First-principles data

zinc blende AlAs, point defect Si_{Al}, defect charge +1, local symmetry Td by RPBE at r2SCAN's lattice -> average Si–As bond length (4 bonds of the defect Si, 64-site supercell, single k-point) 2.401 Å
ZB AsGa, Mg_{Ga}–Si_{Ga} center, charge state 0, Cs symmetry by HSE06 at r2SCAN's lattice -> average Si–As bond length (4 bonds of the defect Si, 64-site supercell, single k-point) 2.383 Å, average Mg–As bond length (4 bonds of the defect Mg, 64-site supercell, single k-point) 2.535 Å